Calculated properties

a mean-field microkinetic model on RPBE//rev-vdW-DF2 (worse than guessing on published processes) run on thermal atomic layer deposition of RuSi from sequential pulses of RuH2(PF3)4, SiCl4 and H2 on the Ru/Si-terminated (110) surface of CsCl-type RuSi, doses: 10 Pa for 2 s then 100 Pa for 10 s then 100 Pa for 10 s, with 5 s purges (remark: this model missed its lab check; growth from the precursor alone may be false; no growth of RuSi; that may be false, as this functional puts deposition too far uphill) finished: net Ru growth per cycle at 100 °C = 0.00 atoms/nm², net Si growth per cycle at 100 °C = 0.00 atoms/nm², net Ru growth per cycle at 200 °C = 0.00 atoms/nm², net Si growth per cycle at 200 °C = 0.00 atoms/nm², net Ru growth per cycle at 300 °C = 0.00 atoms/nm², net Si growth per cycle at 300 °C = 0.00 atoms/nm²
DD-r2SCAN run on monoclinic zirconium dioxide, Rh substituting for Zr (Rh(Zr)), total magnetization (μB): 1 for q = 0, 0 for q = -1 (remark: such values missed their lab check) finished: emission linewidth at 0 K for electron capture by the 0 charge state = 0.56 eV
r2SCAN+rVV10//rev-vdW-DF2 run on the reaction WOF4* + Al* → WOF3* + AlF* on W(110) (remark: this method puts whole depositions too far uphill) finished: ΔE_rxn (species adsorbed separately) = -1.58 eV
rev-vdW-DF2 run on MoF adsorbed on the F-precovered (12.1 nm⁻²), Si-terminated (112) surface of tetragonal MoSi2, surface cell area 1.24 nm² (remark: this method missed its lab check on clean surfaces; the surface itself rearranges; may include a further rebuilding of the surface) finished: E_f [reference phases: Mo(s), HF(g), H2(g)] = -0.31 eV